compound & symmetry & system & theory & remark & result & experimental value \\
\hline
In3Al2P5 & R3m & - & PET-MAD-S 1.6 (machine-learned potential) & - & volume 23.6 A^3/atom & - \\
RbNaH₂O₂ & Pm & - & r²SCAN & - & lowest ω_opt(Γ) (< 0 if imaginary) 70.00 cm⁻¹ & - \\
BiTiO₃ & R3m & - & SevenNet-l3i5 (machine-learned potential) & - & compression modulus 86 GPa & - \\
Mo₂Se₃Te & P3m1 & -1.5% equibiaxial strain in (0001) & LDA (VWN) & - & electron effective mass 0.47 m_0 & - \\
Zn₆SeTe₅ & Cmmm & - & GGA-PBEsol & - & E_f -0.19 eV per atom & - \\
Hf₃Zr₂C₅ & C2/m & [001] axis strained uniaxially by -0.8% & GGA-PBE & - & largest C–ligand distance in the first coordination shell 2.346 angstrom; average strain perpendicular to the loading direction 0.176 % & - \\
KNaTiO₃ & C2/c & [010] axis strained uniaxially by -1.5% & GGA-PBEsol & - & strain energy 1.011 meV per atom; uniaxial normal stress (compression negative) -1.362 GPa & - \\
Pb₂ZnO₃ & Immm & - & WC & doubtful: it includes the strain energy of another functional's geometry & E_f -0.96 eV per atom & - \\
CaSrHf2O6 & Amm2 & - & DFT-LDA & - & volume 13.4 A^3/atom & - \\
SnCdSe₂ & P4/mmm & [001] axis strained uniaxially by +2.4% & r²SCAN & doubtful: the differences between the cells may be largely numerical noise or rounding & D(E) averaged from about 0.2 eV below to about 0.2 eV above E_F 0.178 states/eV per atom & - \\
HfSSe & - & isolated sheet & GGA-PBEsol & - & calculated energy band gap 0.80 eV & - \\
Sr₂ScNbO₆ & P4/mmm & - & r²SCAN & doubtful & harmonic mean of the directional hole effective masses 1.450 m_0 & - \\
GeSi₃O₈ & C2 & -2.4% equibiaxial strain in (100) & GGA-PBEsol & - & largest Ge–ligand distance in the first coordination shell 1.743 angstrom; out-of-plane strain normal to (100) 0.140 % & - \\
Ta₂S₅ & C2/m & - & GGA-PBE & - & volume 31.1 A^3/atom & - \\
W₂MoSi₆ & C222 & [001] axis strained uniaxially by -1% & GGA-PBE & - & strain energy 1.501 meV per atom; uniaxial normal stress (compression negative) -3.517 GPa & - \\
Ga₄AsPN₂ & P-42m & - & GGA-PBEsol & - & crystal density 5.396 g/cm^3; ⟨d_NN⟩ 2.117 angstrom; a-axis length 5.034 angstrom; unit-cell parameter c 5.014 angstrom; average Ga-site bond length (4 nearest neighbors) 2.186 angstrom & - \\
WNI & - & isolated sheet, fixed WNBr cell & GGA-PBE & - & calculated energy band gap 0.00 eV & - \\
zinc monosulfide & P6₃mc & +1.6% equibiaxial strain in (0001) & HSE06@PBE & - & calculated energy band gap 3.20 eV & unstrained ZnS (phase not stated): band gap = 3.6 eV (300 K) \\
CuZnO₂ & P-4m2 & - & r²SCAN+rVV10 & - & volume 11.4 A^3/atom & - \\
SrCr₂Mn₂O₈ & C2/m & - & r²SCAN & - & maximum atom-resolved spin moment 3.040 μ_B & - \\
MnNiS₂ & R-3m & - & MACE-MPA-0 (machine-learned potential) & - & compression modulus 81 GPa & - \\
Ca2LiGe & F-43m & - & r²SCAN & - & E_f -0.18 eV per atom & - \\
bct elemental tin & I4/mmm & - & PBE+D3 & - & calculated energy band gap 0.00 eV & Sn (α (gray tin)): band gap = 0.0 eV \\
dhcp Fe & P63/mmc & - & SCAN & doubtful & D(E) averaged from about 0.2 eV below to about 0.2 eV above E_F 1.608 states/eV per atom; mean magnitude of the group velocity on the Fermi surface 2.674 10⁵ m/s & - \\